DFT results

r2SCAN+rVV10 gives one H2O molecule in densified amorphous SiO₂ network (passing through a ring of 10 Si and 10 O at one periodic cell's bottleneck, centred 1.53 Å from the nearest atom of the undisturbed structure, closest contact 1.48 Å between H of the gas and O of the glass) (remark: not checked against measurements; the glass is a bond-switching model; a lower path may be missing) a barrier to permeation (highest point of the easiest path through the glass, relative to the free gas) of 0.77 eV, a barrier to diffusion (highest point of the easiest path through the glass, relative to the lowest site) of 1.46 eV and a zero-point correction to the barrier to permeation of 0.14 eV.